Simulation summary

RPBE//rev-vdW-DF2 gives the reaction WBr5(gas) + 5/2 CH3OH(gas) ⟶ W(solid) + 5/2 HCHO(gas) + 5 HBr(gas) (remark: this method missed its lab check, putting depositions too far uphill) a reaction energy (electronic) of 3.46 eV, a Δ_rG at 200 °C, p_i = 1 bar for every gas of 0.20 eV, a Δ_rG at 300 °C, p_i = 1 bar for every gas of -0.32 eV and a Δ_rG at 400 °C, p_i = 1 bar for every gas of -0.85 eV.

r2SCAN+rVV10//rev-vdW-DF2 predicts that the reaction ZrF4(g) + 4 SiH2I2(g) → ZrSi2(s) + 2 SiF2(g) + 4 H2(g) + 8 I(g) (remark: this method missed its lab check, putting depositions too far uphill) has a reaction energy (electronic) of 16.83 eV, a Δ_rG at 200 °C, p_i = 1 bar for every gas of 12.23 eV, a Δ_rG at 300 °C, p_i = 1 bar for every gas of 11.30 eV and a Δ_rG at 400 °C, p_i = 1 bar for every gas of 10.37 eV.